When northupite (Na3Mg(CO3)2Cl) is calculated with r²SCAN, the vibrational Helmholtz energy A_vib at 50 K is 87 meV/atom, the vibrational Helmholtz energy A_vib at 100 K is 86 meV/atom, the vibrational Helmholtz energy A_vib at 200 K is 75 meV/atom, the vibrational Helmholtz energy A_vib at 298 K is 58 meV/atom, the vibrational Helmholtz energy A_vib at 600 K is -28 meV/atom and the vibrational Helmholtz energy A_vib at 1000 K is -195 meV/atom. When CaAl2S4 (space group Pnma) is calculated with r²SCAN, the mean phonon frequency ⟨ω⟩ for Ca atoms is 182 cm-1, the mean phonon frequency ⟨ω⟩ for Al atoms is 297 cm-1 and the mean phonon frequency ⟨ω⟩ for S atoms is 252 cm-1. We ran r2SCAN+rVV10 on 2H-SnS2 and found that its Δa/a (%) per 1% ΔV/V is 0.09 and its linear strain along c (%) per 1% increase in volume is 0.83. We ran r2SCAN+rVV10 on C8H12Br4 (space group P21/c) and found that its mean phonon frequency ⟨ω⟩ for C atoms is 804 cm-1, its mean phonon frequency ⟨ω⟩ for H atoms is 1696 cm-1 and its mean phonon frequency ⟨ω⟩ for Br atoms is 101 cm-1. When stillwellite-type LaGeBO5 (space group P31) is calculated with r²SCAN, the maximum longitudinal piezoelectric modulus e is 0.27 C/m2, the largest longitudinal piezoelectric charge coefficient is 2.2 pC/N, the largest shear piezoelectric strain coefficient is 4.5 pC/N, the hydrostatic d coefficient magnitude is 0.8 pC/N, the max. longitudinal piezo voltage constant g is 21.6 mV m/N and the max. coupling kt² is 0.3 %. When BaMn(SeO4)2 (space group R-3) (T/K = 300) is calculated with r2SCAN+U, the 3rd-order/2nd-order force ratio in percent for thermal displacements with classical statistics is 15, the percent of heat-carrying phonon scattering due to four-phonon processes is 12 and the percentage contribution of tunneling to thermal conductivity is 17. We ran r2SCAN+U on UMoO5 (space group Pcca) and found that its square root of the per-axis mean-square displacement (MSD) of U at 298 K is 0.057 angstrom, its square root of the per-axis mean-square displacement (MSD) of Mo at 298 K is 0.062 angstrom and its square root of the per-axis mean-square displacement (MSD) of O at 298 K is 0.095 angstrom. We ran r²SCAN on CaAg2SiS4 (space group I222) (remark: has imaginary modes) and found that its phonon ω_min (imaginary modes negative) is -56 cm-1, its phonon cut-off frequency ν_max is 534 cm-1 and its highest zone-center longitudinal optical phonon frequency is 534 cm-1. We ran r²SCAN on ZrRh4Zn2Al (space group P4/mmm) and found that its Drude plasma frequency is 4.0 eV, its ⟨v_F²⟩^(1/2) is 0.59 ×10⁶ m/s, its sum of the spin-up and spin-down DOS at the Fermi energy is 0.25 per eV per atom, its EPC constant λ is 0.12, its λtr is 0.13 and its energy below which phonons contribute 50% of the transport coupling constant λtr is 17 meV. When electrons in Cu2O (space group Cmcm) is calculated with r2SCAN + spin-orbit coupling (remark: The undoped crystal's own electrons and holes change the coefficient by 10 μV/K or more up to 10¹⁸ per cm³ at 600 K and up to 10¹⁹ at 900 K, and the second set's often at heavier doping and lower temperature too. Those values hang on the gap, and on giving electrons and holes the same relaxation time. r2SCAN usually makes a gap too narrow. HSE06 gives these bands a gap of 1.89 eV), the thermoelectric power at room temperature and a carrier density of 1e+18 cm⁻³ is -554 μV K⁻¹, the thermoelectric power at room temperature and a carrier density of 1e+19 cm⁻³ is -356 μV K⁻¹, the thermoelectric power at room temperature and a carrier density of 1e+20 cm⁻³ is -165 μV K⁻¹ and the thermoelectric power at room temperature and a carrier density of 1e+21 cm⁻³ is -36 μV K⁻¹. We ran HSE06 + spin-orbit coupling on electrons in Ag2Sc2HfS6 (space group P-31m) and found that its thermoelectric power at room temperature and a carrier density of 1e+18 cm⁻³ is -564 μV K⁻¹, its thermoelectric power at room temperature and a carrier density of 1e+19 cm⁻³ is -367 μV K⁻¹, its thermoelectric power at room temperature and a carrier density of 1e+20 cm⁻³ is -181 μV K⁻¹ and its thermoelectric power at room temperature and a carrier density of 1e+21 cm⁻³ is -51 μV K⁻¹. When ScPSe2S2 (space group P-1) is calculated with r2SCAN+rVV10 and r2SCAN, the Frohlich constant for electrons is 1.20, the conduction-band polaron binding energy is 42 meV, the polaron-renormalized electron effective mass is 1.5 m_0, the Frohlich coupling strength for holes is 1.65, the binding energy E_pol of a hole polaron is 59 meV and the hole-polaron mass m_pol is 3.0 m_0. When Eu5Ru2O12 (space group C2/m) (T/K = 600) is calculated with r²SCAN, the 3rd-order/2nd-order force ratio in percent for thermal displacements with classical statistics is 23, the percent of heat-carrying phonon scattering due to four-phonon processes is 8 and the percentage contribution of tunneling to thermal conductivity is 11. We ran r2SCAN and HSE06 on Sr2InTiS5 (space group Cmc21) (remark: signs depend on the cell's orientation) and found that its piezo coefficient d15 is 6.8 pC/N, its piezo coefficient d24 is 5.8 pC/N, its piezo coefficient d31 is -1.0 pC/N, its piezo coefficient d32 is 0.1 pC/N and its piezo coefficient d33 is 9.5 pC/N. When Sc3MgO (space group Pm-3m) is calculated with r²SCAN, the superconducting critical temperature Tc at μ* = 0.10 is 0.00 K and the superconducting critical temperature Tc at μ* = 0.16 is 0.00 K. We ran r2SCAN + spin-orbit coupling on CaPtP (space group Pmc21) (remark: The undoped crystal's own electrons and holes change the coefficient by 10 μV/K or more up to 10²⁰ per cm³ at 300 K, up to 10²⁰ at 600 K and up to 10²¹ at 900 K, and the second set's often at heavier doping and lower temperature too. Those values, of which some even have their sign reversed, hang on the overlap, and on giving electrons and holes the same relaxation time. r2SCAN can close a real gap. HSE06 gives these bands no gap) and found that its intrinsic carrier concentration ni at room temperature is 1.1e+20 cm^-3, its intrinsic carrier concentration ni at T = 600 K is 1.6e+20 cm^-3 and its intrinsic carrier concentration ni at T = 900 K is 2.3e+20 cm^-3.